Simulation summary

SevenNet-l3i5 (machine-learned potential) predicts that Zn$_2$NbSi (P4/mmm) (remark: doubtful: it relaxed to a cell whose proportions differ from the given one's by over 8%) has a bulk elastic modulus of 145 GPa. PET-OMAD-S (machine-learned potential) predicts that ordered Ga$_{0.5}$Al$_{2.5}$N$_2$P (P3m1) has a bulk elastic modulus of 137 GPa. DFT-r2SCAN gives NiLuAs (P6$_3$/mmc) a bulk elastic modulus of 123 GPa. PET-OMAD-S (machine-learned potential) predicts that ZnPtCa$_2$ (Amm2) has a bulk elastic modulus of 48 GPa. DFT-r2SCAN predicts that Ag3In3Te5Se (Cm) has a bulk elastic modulus of 55 GPa. PET-MAD-S 1.6 (machine-learned potential) predicts that Zn2Cd2SeTe3 (Amm2) has a bulk elastic modulus of 44 GPa. MACE-MPA-0 (machine-learned potential) predicts that Al$_3$In$_4$P$_2$Sb$_5$ (R3m) has a bulk elastic modulus of 48 GPa. DFT-PBEsol gives Hg3Zn3SeTe5 (P3m1) a bulk elastic modulus of 46 GPa. DFT-HSE06 gives GaLa$_3$O (Pm$\bar{3}$m) a bulk elastic modulus of 73 GPa. MACE-MPA-0 (machine-learned potential) predicts that ordered CuInS$_{0.5}$Te$_{1.5}$ (C2) has a bulk elastic modulus of 47 GPa. DFT-PBEsol predicts that Ga3Al5 (Cmmm) has a bulk elastic modulus of 70 GPa. PET-OMAD-S (machine-learned potential) gives CaZnSn (P4/nmm) a bulk elastic modulus of 47 GPa. DFT-PBEsol predicts that Tl5Cl2Br3 (C2/m) has a bulk elastic modulus of 22 GPa. DFT-PBEsol gives MgLi$_2$Cl$_4$ (Cmmm) a bulk elastic modulus of 26 GPa. MACE-MPA-0 (machine-learned potential) predicts that ordered BaMgAl$_{0.5}$Ga$_{2.5}$ (C222) has a bulk elastic modulus of 43 GPa. PET-OMAD-S (machine-learned potential) predicts that Zr4SiC2P (P-6m2) has a bulk elastic modulus of 158 GPa. DFT-PBEsol gives AgZrMg (P4/nmm) a bulk elastic modulus of 74 GPa. PET-OMAD-S (machine-learned potential) gives Ru4Al7In5 (Cm) a bulk elastic modulus of 103 GPa. PET-OMat-S (machine-learned potential) predicts that ordered In$_{0.6}$Al$_{0.4}$As$_{0.8}$Sb$_{0.2}$ (R3m) has a bulk elastic modulus of 50 GPa. DFT-PBEsol gives Mn2FeB2 (Cmmm) a bulk elastic modulus of 248 GPa. DFT-HSE06 predicts that Y3PdAg2 (P4/mmm) has a bulk elastic modulus of 73 GPa. DFT-PBEsol predicts that ordered Cd$_{0.2}$Hg$_{0.2}$Zn$_{0.6}$Se (Imm2) has a bulk elastic modulus of 59 GPa. SevenNet-l3i5 (machine-learned potential) gives YScZr (I4mm) a bulk elastic modulus of 61 GPa. DFT-r2SCAN gives AgIn$_3$Au$_4$Sr$_4$ (P1) a bulk elastic modulus of 52 GPa. MACE-MPA-0 (machine-learned potential) gives TiHfCN (I-4m2) a bulk elastic modulus of 272 GPa. MACE-MPA-0 (machine-learned potential) gives ZnRh$_4$La$_2$Ge$_3$ (P$\bar{4}$m2) a bulk elastic modulus of 109 GPa. DFT-PBEsol predicts that SrAgI5Br (P1) has a bulk elastic modulus of 10 GPa. MACE-MPA-0 (machine-learned potential) gives AuSr$_2$N (R$\bar{3}$m) a bulk elastic modulus of 45 GPa. DFT-PBEsol gives Sr4Cd (Pm-3m) a bulk elastic modulus of 15 GPa. DFT-PBEsol predicts that AlSc$_4$C$_2$Sb (P$\bar{6}$m2) has a bulk elastic modulus of 98 GPa. B3LYP+SOC predicts that Na2CaSnCl6 (R3) has a bulk elastic modulus of 24 GPa. DFT-PBEsol gives ordered V$_2$In$_{0.5}$Ga$_{0.5}$C (P$\bar{6}$m2) a bulk elastic modulus of 180 GPa.